{"formula": "HfSTe", "case": "neutral tellurium vacancy defect (VTe) in a sheet, 36-atom simulation cell, biaxially strained in-plane by +2%, relative to the pure elements", "xc": "MACE-MPA-0 (machine-learned potential)", "formation energy [eV]": 1.6}
{"formula": "potassium chloride KCl", "sg": "Pm-3m", "case": "cesium on the potassium site (CsK), substituted fraction x = 1/16", "xc": "LDA", "unit cell dimension a [Å]": 3.653, "average bond length at the dopant site (8 nearest neighbors) [Å]": 3.259, "per-atom volume change ΔV/V0 [%]": 2.295}
{"formula": "NbW3Te6S2", "case": "sheet", "xc": "LDA", "average DOS within approximately ±0.4 eV of the Fermi level [states/eV per atom]": 0.454}
{"formula": "Ni-Ti compound NiTi2", "sg": "Fm-3m", "case": "(111) face, slab thickness = 10.0 Å", "xc": "PET-OMat-S (machine-learned potential)", "E_surf [J/m2]": 1.3}
{"formula": "MoTiLiNaO6", "sg": "R3", "xc": "PBEsol", "mass per unit volume [g/cm³]": 4.153, "mean nearest-neighbor separation [Å]": 1.894, "unit cell dimension a [Å]": 5.266, "cell parameter along the c axis [Å]": 13.47, "average bond length from Li to its 6 closest atoms [Å]": 2.184, "average bond length from Na to its 6 closest atoms [Å]": 2.393}
{"formula": "Al2CuSiN4", "sg": "P-6m2", "case": "neutral antisite aluminum on the copper sublattice (AlCu), 32-atom cell, chemical potentials of the pure elements", "xc": "PET-MAD-S 1.6 (machine-learned potential)", "formation energy [eV]": -5.2}
{"formula": "Si2N2O", "case": "(110) film, about 9 Å thick", "xc": "PW91", "EA [eV]": 3.1}
{"formula": "NbTaLiNaO6", "sg": "R3", "case": "neutral oxygen vacancy defect (VO) (3-fold site), 40-atom cell, chemical potentials of the pure elements", "xc": "MACE-MPA-0+D3(BJ) (machine-learned potential)", "formation energy [eV]": 5.6}
{"formula": "Mg3Au", "sg": "P63/mmc", "case": "Cd substituting for Mg (11-fold site), under -0.8% of biaxial strain in the (0001) plane, 1 in 24", "xc": "PBE", "substitutional energy [eV]": 0.0}
{"formula": "Hf2ZrTiN4", "sg": "C2/m", "xc": "r2SCAN", "average DOS within approximately ±0.4 eV of the Fermi level [states/eV per atom]": 0.366}
{"formula": "In3GaSe4", "sg": "Pm", "case": "sheet, 2 layers", "xc": "HSEsol", "calculated min. direct gap [eV]": 1.796}
{"formula": "NbSTe", "sg": "P-6m2", "xc": "vdW-DF2", "remark": "doubtful", "average DOS within approximately ±0.4 eV of the Fermi level [states/eV per atom]": 0.852}
{"formula": "BN", "sg": "P-6m2", "case": "2D form, 4 layers thick", "xc": "r2SCAN+rVV10", "cleaving energy [J/m2]": 0.4}
{"formula": "AlGa3N3P", "sg": "Cm", "xc": "r2SCAN+rVV10", "E_f [eV/atom]": -0.6}
{"formula": "Cs-Au-Sn compound Cs4Au7Sn2", "sg": "R-3m", "xc": "LAK", "average DOS within approximately ±0.4 eV of the Fermi level [states/eV per atom]": 0.242}
{"formula": "TaSi4C5", "sg": "P3m1", "case": "phosphorus on the carbon site (PC) (site 3 of 5), substituted fraction x = 1/20", "xc": "r2SCAN", "average DOS within approximately ±0.4 eV of the Fermi level [states/eV per atom]": 0.155}
{"formula": "β-GaAlO3", "sg": "C2/m", "case": "(100) surface, 11.8 Å film", "xc": "vdW-DF", "remark": "doubtful: it includes the strain energy of another functional's geometry", "E_surf [J/m2]": 0.9}
{"formula": "barium platinum gold arsenide Ba2PtAuAs2", "sg": "P-6m2", "case": "(11-20) face, slab thickness = 6.7 Å", "xc": "PBE", "average DOS within approximately ±0.2 eV of the Fermi level [states/eV per atom]": 0.769}
{"formula": "In2GaAsSb2", "sg": "P3m1", "case": "Se substituting for Sb (next to 1 Ga and 3 In), 1 in 8", "xc": "PBE", "remark": "doubtful: it includes the strain energy of another functional's geometry", "substitutional energy [eV]": -0.7}
{"formula": "titanium niobium molybdenum silicide TiNb2MoSi8", "sg": "C222", "xc": "PBE", "average DOS within approximately ±0.4 eV of the Fermi level [states/eV per atom]": 0.369}
{"formula": "AlIn3P3Sb", "sg": "Aem2", "xc": "BLYP+D3(BJ)", "remark": "doubtful: the gap is so narrow that the bands may be inverted", "CBM effective mass [m_0]": 0.06}
{"formula": "Sr2RuNbO6", "sg": "I4/m", "xc": "HSE03", "highest spin magnetic moment among all atomic sites [μ_B]": 0.631}
{"formula": "scandium niobium gallium antimonide ScNbGa2Sb2", "sg": "Amm2", "case": "(010) face, slab thickness = 7.9 Å", "xc": "PBE", "workfunction [eV]": 4.3}
{"formula": "CuSr2O2I2", "sg": "I4/mmm", "case": "2D form, 1 monolayer", "xc": "LDA", "workfunction [eV]": 6.3}
{"formula": "ordered W0.5Mo0.5", "case": "(010)-oriented film, ≈9-Å-thick layer, film plane {110} in the underlying cubic frame", "xc": "LDA", "average DOS within approximately ±0.2 eV of the Fermi level [states/eV per atom]": 0.828}
{"formula": "stishovite (SiO2)", "case": "(100) face, slab thickness = 8.4 Å", "xc": "PBE", "ionization potential (IP) [eV]": 9.0, "lab value": "SiO2 (amorphous): ionisation energy = 9.4 eV"}
{"formula": "CaCl2", "sg": "P-3m1", "xc": "PBE+D3(BJ)", "K0 [GPa]": 17}
{"formula": "BaZrO3", "sg": "I4/mcm", "case": "Sc substituting for Zr, 1 in 6", "xc": "PBE", "remark": "doubtful", "total magnetization of the cell [μ_B]": 0.321, "highest spin magnetic moment among all atomic sites [μ_B]": 0.029}
{"formula": "magnesium platinum oxide MgPtO2", "sg": "R-3m", "case": "(11-20) face, slab thickness = 7.4 Å", "xc": "PBE", "average DOS within approximately ±0.2 eV of the Fermi level [states/eV per atom]": 0.917}
{"formula": "Pb3Si2C3", "case": "neutral carbon vacancy defect (VC) (site 2 of 3) in a sheet, 32-atom cell, chemical potentials of the pure elements", "xc": "PBEsol", "remark": "doubtful: it includes the strain energy of another functional's geometry", "formation energy [eV]": -2.0}
{"formula": "vanadium sulfide VS2", "sg": "P-3m1", "case": "2D form, 1 monolayer", "xc": "PBE+D3(BJ)", "average DOS within approximately ±0.2 eV of the Fermi level [states/eV per atom]": 0.778}
{"formula": "Nb2CP MAX phase", "case": "(11-20) face, slab thickness = 8.2 Å", "xc": "r2SCAN", "mean nearest-neighbor separation [Å]": 2.240, "slab thickness between the outermost nuclei [Å]": 7.060, "closest atom–atom distance [Å]": 2.113}